With r²SCAN+rVV10, we obtain for an N atom (in BCl2H5HfN3; bonded to 2 H and Hf) of the adsorbed product of the step Hf-N-H* + BCl3 → Hf-N-BCl2* + HCl (earlier: HfCl4 binds at N-H and loses Cl as HCl, then NH3 replaces the grafted group's Cl with NH2, releasing HCl (three times)) on β-Si₃N₄(0001) slab terminated by 6.0 NH₂ and 6.0 NH per square nanometer of surface (θ = 0.67 nm⁻²) (remark: the product may have lower forms) a shortest N–H bond length of 1.01 Å, a distance from N to its farthest bonded H neighbor of 1.02 Å, an internuclear distance of the nitrogen-hafnium bond of 2.13 Å and a vertical offset Δz from the highest non-H atom of the pre-adsorption surface of 2.0 Å.